Computed values

Task: estimate the r2SCAN+D3(BJ)-ATM+SOC result for Na2ThF6 [No. 162] (remark: doubtful).
Answer: directional harmonic mean hole mass ⟨1/mh*⟩⁻¹ 8.441 m0

Q: What does GGA-PBEsol give for rinneite (K3NaFeCl6)?
A: The largest on-site spin moment is 3.498 Bohr magnetons.

Q: What does rev-vdW-DF2 give for 1T-niobium(IV) sulfide [No. 164]?
A: The mean atomic volume is 19.0 Å³/atom.

Task: estimate the MVS result for the ZnInGa(001) surface [No. 12] (thickness t = 6.0 Å) (remark: doubtful: the run may have ended in a false, metastable or unconverged electronic or spin state).
Answer: N(E) within ~0.2 eV of EF 0.389 states/eV per atom

Task: estimate the GGA-PBEsol result for FePt12In3 [No. 123].
Answer: N(E) within ~0.4 eV of EF 0.703 states/eV per atom, DOS spin polarization near EF -0.24 % and largest on-site spin moment 3.345 Bohr magnetons

Q: What does HSE06 give for Nb2Zn3Ga [No. 166]?
A: The N(E) within ~0.4 eV of EF is 0.330 states/eV per atom.

Q: What does GGA-PBEsol give for the Pd3Ni(0001) surface [No. 194] (thickness t = 4.4 Å)?
A: The surface formation energy is 1.68 J/m².

Task: estimate the HISS result for Al6P5Sb [No. 5].
Answer: calculated energy band gap 2.08 eV

Task: estimate the MS-PBEl result for scandium-site zirconium in LiSc2RuO6 [No. 14] (1 in every 8 substituted) (remark: not the ground state).
Answer: net spin magnetic moment per cell 11 Bohr magnetons and largest on-site spin moment 1.980 Bohr magnetons

Task: estimate the HSE12s result for the full-Heusler NbNi2Sn(110) surface (thickness t = 8.7 Å).
Answer: work function 4.58 eV

Task: estimate the MACE-MPA-0 (machine-learned potential) result for Bi substituting for Sb in BaLaSb [I4/mmm] (1 in 10).
Answer: substitution energy E_sub 0.34 eV

Task: estimate the vdW-DF2 result for the (010) surface of ScIn3S6 [P21/m] (3.8 Å film).
Answer: ionization potential 6.72 eV

Q: What does r2SCAN+SOC give for a neutral indium-on-gallium antisite defect in La3In3Ga [No. 2] (28-atom cell, μi = μi(pure element)) (remark: doubtful: it includes the strain energy of another functional's geometry)?
A: The defect formation energy is 0.13 eV.

Q: What does r2SCAN+SOC give for Ca6Mg3Cu11AuGa9 [No. 21]?
A: The N(E) within ~0.4 eV of EF is 0.441 states/eV per atom.

Task: estimate the GAM result for the (110) surface of Ru2PtCuAl2 [P4/mmm] (8.5 Å film).
Answer: N(E) within ~0.2 eV of EF 1.002 states/eV per atom

Task: estimate the r2SCAN+D3(BJ) result for NbNiTe5 [No. 63].
Answer: N(E) within ~0.4 eV of EF 0.323 states/eV per atom

Q: What does GGA-PBEsol give for the ErPdGa(001) surface [No. 62] (thickness t = 3.8 Å) (remark: doubtful: differences from other cells or methods may come from unequal k-meshes, smearings or other settings)?
A: The DOS spin polarization near EF is -80.19 %.

Q: What does GGA-PBEsol give for Y2Mg3Ge2 [No. 2]?
A: The N(E) within ~0.4 eV of EF is 0.501 states/eV per atom.

Q: What does HISS give for the CsLiCl2(100) surface [No. 129] (thickness t = 12.1 Å)?
A: The calculated minimum vertical band gap is 6.637 eV.

Q: What does GGA-PBEsol give for Zr3Si2 [No. 127]?
A: The mean atomic volume is 18.2 Å³/atom.

Task: estimate the GGA-PBEsol result for the (0001) surface of Pd3Te2 [R32] (7.9 Å film).
Answer: surface formation energy 1.17 J/m²

Q: What does r2SCAN+D3(BJ) give for an atomically thin sheet of silicon ditelluride [No. 14] (number of layers: 2)?
A: The calculated minimum vertical band gap is 1.628 eV.

Task: estimate the HSE06 result for the Ca2RhIn3(10-10) surface [No. 194] (thickness t = 15.3 Å) (remark: doubtful: it includes the strain energy of another functional's geometry).
Answer: surface formation energy 0.74 J/m²

Task: estimate the HSE06 result for RuPb2 [P4/mmm].
Answer: calculated energy band gap 0.00 eV

Task: estimate the HSE06 result for the (110) surface of Ag8Ga [I4/mmm] (12.1 Å film).
Answer: calculated energy band gap 0.00 eV

Task: estimate the HSE06 result for the (110) surface of LiScPdSn [F-43m] (11.4 Å film) (remark: doubtful).
Answer: work function 2.83 eV

Q: What does MACE-MPA-0 (machine-learned potential) give for titanium-site rhenium in corundum-type dititanium trioxide [No. 167] (1 in every 16 substituted)?
A: The substitution energy E_sub is 5.49 eV.

Task: estimate the HSE12s result for the Ta8Sn(110) surface [No. 139] (thickness t = 13.9 Å) (remark: doubtful: it includes the strain energy of another functional's geometry).
Answer: surface formation energy 3.13 J/m²

Q: What does HISS give for cadmium-site magnesium (site 4 of 4) in Cd2HgTe3 [No. 156] (1 in every 12 substituted)?
A: The calculated largest eigenvalue gap in the neighborhood of the Fermi level is 1.148 eV and the calculated E_LUMO − E_HOMO is 1.148 eV.

Task: estimate the LDA result for MgZn2Sn5O8 [Pmm2] (remark: doubtful: it includes the strain energy of another functional's geometry).
Answer: mixing energy relative to Mg3Sn5O8 and Zn3Sn5O8 in the P4mm structure -1.041 meV atom⁻¹

Task: estimate the SG4 result for the IrPTe(001) surface [No. 198] (thickness t = 6.0 Å).
Answer: conduction band minimum below the vacuum level 4.37 eV

Q: What does DSH give for zirconium-site scandium in ZrSn2O6 [No. 162] (1 in every 6 substituted) (remark: doubtful: the k-mesh, or the interpolation on it, may be too coarse)?
A: The calculated largest eigenvalue gap in the neighborhood of the Fermi level is 4.937 eV and the calculated E_LUMO − E_HOMO is 0.755 eV.